When La₂Ru₂GeSi (space group P4mm, No. 99) is calculated with r2SCAN meta-GGA, the C11 is 178 GPa, the C12 is 73.0 GPa, the C13 is 37.6 GPa, the C33 is 72.8 GPa, the C44 is 20.3 GPa and the C66 is 94.6 GPa.
When WMoO₄ (space group Cmmm, No. 65) is calculated with r2SCAN+U, the C44 is 71.2 GPa, the C55 is 158 GPa and the C66 is 31.9 GPa.
We ran r2SCAN+rVV10 on C₂₈H₄₀NiO₂P₂ (space group P1̄, No. 2) and found that its C45 is 0.6 GPa, its C46 is 3.4 GPa and its C56 is -1.3 GPa.
When SrTaO2N (space group Cc) is calculated with r2SCAN meta-GGA, the C46 is 1.0 GPa.
When C₁₄H₁₁ClN₂O (space group P1̄, No. 2) is calculated with r2SCAN+rVV10, the C11 is 34.3 GPa, the C12 is 12.8 GPa, the C13 is 8.8 GPa, the C22 is 22.5 GPa, the C23 is 4.1 GPa and the C33 is 23.1 GPa.
When ScHfCoNi (space group F4̄3m, No. 216) is calculated with r2SCAN meta-GGA, the C11 is 222 GPa, the C12 is 79.2 GPa and the C44 is 65.8 GPa.
When La2Rh3Sn5 (space group Ibam) is calculated with r2SCAN meta-GGA, the C11 is 154 GPa, the C12 is 91.2 GPa, the C13 is 76.1 GPa, the C22 is 158 GPa, the C23 is 80.6 GPa and the C33 is 127 GPa.
When YNi₂RhB (space group P4/mmm, No. 123) is calculated with r2SCAN meta-GGA, the C11 is 262 GPa, the C12 is 126 GPa, the C13 is 105 GPa, the C33 is 328 GPa, the C44 is 13.5 GPa and the C66 is 26.1 GPa.
When FePdPt₆ (space group P4/mmm, No. 123) is calculated with r2SCAN meta-GGA, the C11 is 321 GPa, the C12 is 211 GPa, the C13 is 206 GPa, the C33 is 332 GPa, the C44 is 102 GPa and the C66 is 112 GPa.
When La₆Ru₂Ag (space group C2/m, No. 12) is calculated with r2SCAN meta-GGA, the C44 is 20.4 GPa, the C55 is 19.4 GPa, the C66 is 21.2 GPa, the C15 is -1.8 GPa, the C25 is -2.4 GPa and the C35 is -3.0 GPa.
We ran r2SCAN meta-GGA on Ba₂Sr₅B₄S₁₃ (space group C2/c, No. 15) and found that its C46 is 0.0 GPa.
We ran r2SCAN meta-GGA on MgCdS2 (space group Cm) and found that its C44 is 25.2 GPa, its C55 is 20.4 GPa, its C66 is 13.9 GPa, its C15 is 3.1 GPa, its C25 is 6.9 GPa and its C35 is -10.4 GPa.
We ran r2SCAN meta-GGA on Sc₃ZrAl₂ (space group P4/mmm, No. 123) and found that its C11 is 127 GPa, its C12 is 41.3 GPa, its C13 is 71.8 GPa, its C33 is 93.1 GPa, its C44 is 86.9 GPa and its C66 is 67.8 GPa.
We ran r2SCAN meta-GGA on ThGeS (space group I4/mmm, No. 139) and found that its C11 is 182 GPa, its C12 is 69.8 GPa, its C13 is 63.8 GPa, its C33 is 187 GPa, its C44 is 61.8 GPa and its C66 is 70.4 GPa.
We ran r2SCAN meta-GGA on Ni₈As₂P (space group C2/m, No. 12) and found that its C46 is 7.8 GPa.
When La₈CoRh₂ (space group C2/m, No. 12) is calculated with r2SCAN meta-GGA, the C11 is 38.2 GPa, the C12 is 17.9 GPa, the C13 is 19.2 GPa, the C22 is 69.4 GPa, the C23 is 20.3 GPa and the C33 is 30.4 GPa.